## ErPdIn (space group P-62m, hexagonal)
r2SCAN+rVV10 results
V/N: 21 A^3/atom

## (10-1) SrMg8Hg3Se12 surface (space group P1, triclinic)
r²SCAN results
surface energy γ: 0.4 J m⁻²

## CaZnGeO4 (space group Pnma, orthorhombic)
r2SCAN+U results
volumetric mass density: 4.45 g/cm3
energy relative to the most stable decomposition products: 18 meV atom⁻¹

## HfZr5N5 (space group C2/m, monoclinic), O interstitial defect
r²SCAN results
O binding energy (one added atom): 4.89 eV
volume change on inserting one O atom: -0.3 Å³
net cell magnetic moment change ΔM for one added O atom: 0.00 Bohr magnetons

## Mn2Fe3Al4 (space group P-31m, trigonal), spin-paired calculation
r²SCAN results
V/N: 11 A^3/atom

## Y3IrGa3Ge2 (space group P-62m, hexagonal)
r²SCAN results
E_surf for the lowest-energy termination of the most easily formed face: 0.93 J m⁻²
electron work function for the energetically most favorable surface orientation and termination: 4.07 eV

## Hg3BeTe4 (space group P-43m, cubic)
r²SCAN results
magnetization M: 0.0 μB per atom

## SmGaTe2 (space group P2_1/m, monoclinic)
r2SCAN+rVV10 results
V/N: 27 A^3/atom

## AuSb15Si16Te48 (space group P1)
r2SCAN+rVV10 results
volumetric mass density: 5.54 g/cm3
energy relative to the most stable decomposition products: 8 meV atom⁻¹
cohesive energy: 3.16 eV/atom
density of states at the Fermi level: 0.13 per eV per atom

## Pd2Bi3Se (space group P-3m1, trigonal)
r2SCAN+rVV10 results
shear modulus G: 19 GPa
E: 52 GPa

## defect spinel Zn2Ti3O8, Cu interstitial defect
the study of a defect in HSE06 (with r2SCAN's lattice and size correction) results
depth of the defect donor level from the conduction band edge (HSE06 hybrid functional): 0.35 eV
HSE06 depth of the defect's deepest level from the nearer band edge: 1.48 eV

## barium calcium carbonate (BaCa(CO3)2) (space group P2_1/m, monoclinic)
r²SCAN results
energy of the self-trapped hole level above the valence band maximum: 2.05 eV
E_ST(h⁺): 0.829 eV

## InGeSe3 (space group R-3, rhombohedral)
vdW-DF3-opt2 results
calculated difference between the minimum direct gap and the fundamental band gap of the freestanding monolayer: 0.00 eV
IP of the freestanding monolayer: 6.12 eV
ΔE_vac across an isolated layer: 0.00 eV
calculated bandgap difference ΔE_g (isolated layer minus bulk crystal): 0.83 eV
2D magnetization M_2D of a freestanding layer: 0 μB per nm²

## (001) PbIn2S4 surface (space group Pnma, orthorhombic)
r2SCAN+rVV10 results
surface energy γ: 0.6 J m⁻²

## MgCdTe2 (space group P-4m2, tetragonal)
DD-RSH-CAM with spin-orbit coupling results
calculated energy band gap: 2.6 eV

## LaMgCu2 (space group P63/mmc)
r²SCAN results
formation energy per atom: -0.2 eV/atom

## LiNb18Ga11 (space group C2, monoclinic)
r²SCAN results
bulk elastic modulus: 172 GPa

## KLuMgSe3 (space group Cmcm, orthorhombic)
HSEsol results
magnetization M: 0.0 μB per atom

## LiZn2V3O8 (space group C2/m, monoclinic)
HSE06 results
calculated smallest direct band-gap energy E_g,dir: 1.95 eV

## half-Heusler lithium zinc nitride
r²SCAN results
remark: no self-trapped carrier was found
E_ST(h⁺): 0.00 eV

## Nb4ZnSi (space group P4/mcc, tetragonal)
r²SCAN results
shear modulus G: 105 GPa
E: 266 GPa

## Ba4In2Te2Se5 (space group P4/mbm, tetragonal)
r2SCAN+rVV10 results
V/N: 32 A^3/atom

## (10-1) brannerite-type cadmium metavanadate surface (space group C2/m, monoclinic)
r²SCAN results
ionisation energy: 7.4 eV

## Ca2GaGeN (space group P2_1/m, monoclinic)
the study of doping limits (r2SCAN, against HSE06's band edges) results
n-type pinning energy below the CBM: -0.66 eV
p-type pinning energy relative to the VBM: -0.75 eV

## Mg4NiPb (space group P4/nbm, tetragonal)
r²SCAN results
magnetization M: 0.0 μB per atom

## LiAg23S8F8 (space group P1, triclinic)
r²SCAN results
V/N: 18 A^3/atom

## FeRu16Si15 (space group Fm-3m, cubic)
r²SCAN results
magnetization M: 0.1 μB per atom

## (111) Ca3MoO6 surface (space group P2_1/c, monoclinic)
r²SCAN results
ionisation energy: 5.7 eV

## CsCl-type RhIn
r²SCAN results
magnetization M: 0.0 μB per atom

## (010) Sc12Al11AsN24 surface (space group Pm, monoclinic)
r²SCAN results
surface energy γ: 1.4 J m⁻²

## (10-1) HfZr5N3 surface (space group C2/m, monoclinic)
r²SCAN results
work function Φ: 3.3 eV

## Mg4NiRh3 (space group R-3m), (01-18) surface, no spin
r²SCAN results
surface energy γ: 1.7 J m⁻²